With r2SCAN+rVV10, we obtain for Cl4KNa2Tl (P2/m, no. 10) a mean atomic volume of 26 Å3/atom.